We ran DFT (PBEsol) on the Au_{Pt} defect (next to 2 Co and 10 Pt) in CoPt5 (space group P-62m) (sublattice concentration 1/30) and found that its electronic DOS in a window of about ±0.4 eV centered on the Fermi energy is 1.412 states/eV per atom, its spin polarization ratio near the Fermi energy is -33.62 % and its highest spin moment of any atom is 2.130 Bohr magnetons. We ran hybrid DFT (HSE06) on the Co_{Ni} defect in HfRuNiZn (space group Pmmm) (sublattice concentration 1/8) and found that its electronic DOS in a window of about ±0.4 eV centered on the Fermi energy is 0.181 states/eV per atom. We ran TASK on CaPtP (space group P213) and found that its electronic DOS in a window of about ±0.4 eV centered on the Fermi energy is 0.284 states/eV per atom. We ran MVS on the W_{Ti} defect in TiV2 (space group Fd-3m) (sublattice concentration 1/8) and found that its electronic DOS in a window of about ±0.4 eV centered on the Fermi energy is 2.036 states/eV per atom. When the neutral v_{Ca} defect in CaNi5 (space group P6/mmm) (36-atom supercell) is calculated with DFT (r2SCAN), the electronic DOS in a window of about ±0.4 eV centered on the Fermi energy is 1.041 states/eV per atom, the spin polarization ratio near the Fermi energy is -68.87 %, the total spin moment per cell is 17.28 Bohr magnetons and the highest spin moment of any atom is 0.765 Bohr magnetons. When MgAg2Zn (space group P4/mmm) is calculated with DFT (LDA), the electronic DOS in a window of about ±0.4 eV centered on the Fermi energy is 0.247 states/eV per atom. We ran HISS on the neutral v_{Y} defect in LaYNiCu (space group Amm2) (24-atom supercell) and found that its electronic DOS in a window of about ±0.4 eV centered on the Fermi energy is 0.622 states/eV per atom. We ran DFT (r2SCAN) on SnInO4 (space group I-4m2) and found that its electronic DOS in a window of about ±0.4 eV centered on the Fermi energy is 1.012 states/eV per atom. When the neutral O_{i} defect in Sc2HfZr4Ti (space group P4/mmm) (32-atom supercell) is calculated with TASK, the electronic DOS in a window of about ±0.4 eV centered on the Fermi energy is 1.149 states/eV per atom. We ran hybrid DFT (HSE06) on a 2D form of Zr2VSe6 (remark: doubtful: the run may have ended in a false, metastable or unconverged electronic or spin state) and found that its electronic DOS in a window of about ±0.4 eV centered on the Fermi energy is 0.150 states/eV per atom, its spin polarization ratio near the Fermi energy is 77.52 % and its highest spin moment of any atom is 1.194 Bohr magnetons. We ran DFT (PBEsol) on NbWO4 (space group I4_1md) and found that its electronic DOS in a window of about ±0.4 eV centered on the Fermi energy is 0.329 states/eV per atom. When the neutral v_{La} defect (15-fold site) in La3GaO (space group C2/m) (30-atom supercell) is calculated with hybrid DFT (HSE06), the electronic DOS in a window of about ±0.4 eV centered on the Fermi energy is 0.677 states/eV per atom. We ran optB86b-vdW on Ir substituting for Co in Co2AlSi2 (space group P-3m1) (1 in 18) and found that its electronic DOS in a window of about ±0.4 eV centered on the Fermi energy is 0.328 states/eV per atom. We ran vdW-DF on Ru4Pt (space group P6_3/mmc) and found that its electronic DOS in a window of about ±0.4 eV centered on the Fermi energy is 0.970 states/eV per atom. When the Cd_{Mg} defect in Mg2Pt6B (space group Fm-3m) (sublattice concentration 1/8) is calculated with r2SCAN+SOC, the electronic DOS in a window of about ±0.4 eV centered on the Fermi energy is 0.470 states/eV per atom. We ran r2SCAN+SOC on Pb substituting for Sr (site 3 of 3) in Sr7Bi3O2 (space group I4/mmm) (1 in 14) and found that its electronic DOS in a window of about ±0.4 eV centered on the Fermi energy is 0.193 states/eV per atom. When the Pd_{Fe} defect in Fe2B (diiron boride) (space group I4/mcm) (sublattice concentration 1/16) is calculated with SOGGA, the electronic DOS in a window of about ±0.4 eV centered on the Fermi energy is 0.805 states/eV per atom, the spin polarization ratio near the Fermi energy is -13.15 %, the total spin moment per cell is 26.27 Bohr magnetons and the highest spin moment of any atom is 1.935 Bohr magnetons. We ran hybrid DFT (HSE06) on Pt substituting for Ir (site 2 of 3) in La2Ir4NiGe3 (space group P-4m2) (1 in 12) and found that its electronic DOS in a window of about ±0.4 eV centered on the Fermi energy is 0.443 states/eV per atom. When the neutral v_{Se} defect in Pt2S2SeTe (space group P2/m) (24-atom supercell) is calculated with rVV10, the electronic DOS in a window of about ±0.4 eV centered on the Fermi energy is 0.394 states/eV per atom. We ran hybrid DFT (HSE06) on the Cu_{Mn} defect in Y2MnGa3 (space group P6_3/mmc) (25% Cu doping) and found that its electronic DOS in a window of about ±0.4 eV centered on the Fermi energy is 0.452 states/eV per atom, its spin polarization ratio near the Fermi energy is 12.22 %, its total spin moment per cell is 11.9 Bohr magnetons and its highest spin moment of any atom is 4.286 Bohr magnetons. We ran HISS on La8Ru3Pt2 (space group P-1) and found that its electronic DOS in a window of about ±0.4 eV centered on the Fermi energy is 0.511 states/eV per atom. When the O_{P} defect in SrPdP (space group I4_1md) (sublattice concentration 1/10) is calculated with DFT (PBEsol), the electronic DOS in a window of about ±0.4 eV centered on the Fermi energy is 0.418 states/eV per atom. When CaAg2GaS4 (space group I-42m) is calculated with DFT (PBEsol), the electronic DOS in a window of about ±0.4 eV centered on the Fermi energy is 0.230 states/eV per atom. We ran optB86b-vdW on BaMg4Ge3 (space group P4/mmm) and found that its electronic DOS in a window of about ±0.4 eV centered on the Fermi energy is 0.182 states/eV per atom. We ran DFT (LDA) on a neutral Cu-on-Y antisite in YCu4P2 (space group P42/mnm) (28-atom cell) and found that its electronic DOS in a window of about ±0.4 eV centered on the Fermi energy is 0.252 states/eV per atom. When CrPd3Au2 (space group C2/m) is calculated with BEEF-vdW (remark: not the ground state), the electronic DOS in a window of about ±0.4 eV centered on the Fermi energy is 0.779 states/eV per atom, the spin polarization ratio near the Fermi energy is 52.39 % and the highest spin moment of any atom is 3.147 Bohr magnetons. When the Ni_{Pt} defect in BaMgPt2In (space group I-4m2) (25% Ni doping) is calculated with DFT (PBEsol), the electronic DOS in a window of about ±0.4 eV centered on the Fermi energy is 0.519 states/eV per atom. When Sc3Rh2In4 (space group P-6) is calculated with hybrid DFT (HSE06), the electronic DOS in a window of about ±0.4 eV centered on the Fermi energy is 0.417 states/eV per atom. We ran r2SCAN+SOC on a neutral La interstitial in LaRu2GeP (space group I4mm) (25-atom cell) and found that its electronic DOS in a window of about ±0.4 eV centered on the Fermi energy is 0.377 states/eV per atom. When CoB (cobalt monoboride) (space group Cmcm) is calculated with WC, the electronic DOS in a window of about ±0.4 eV centered on the Fermi energy is 0.458 states/eV per atom. We ran r2SCAN+SOC on WMoPt2 (space group P4/mmm) and found that its electronic DOS in a window of about ±0.4 eV centered on the Fermi energy is 0.725 states/eV per atom. We ran DFT (PBEsol) on Pb2CdSSe2 (space group I4mm) and found that its electronic DOS in a window of about ±0.4 eV centered on the Fermi energy is 0.138 states/eV per atom.